Calculated properties

PSG with a 1:8 P:Si atomic ratio (modeled as Si32P4O74), reaction P-O + HBr → P-Br + H-O of one molecule with one P-O bond, single typical bond, r = 1.55 Å, nearest neighbors 4 O for the attacked P and 1 P + 1 Si for the leaving O, θ = 152° at that O, molecule alongside but not yet reacted; r2SCAN+rVV10 (remark: the glass is a bond-switching model); r(P_attacked–O_leaving): 1.55 angstrom; P···Br separation of the attacked centre and the guest molecule's Br: 3.47 angstrom; internuclear distance r from the transferred H to the Br of the attacking molecule: 1.65 angstrom; distance between the leaving O and the transferred H: 2.86 angstrom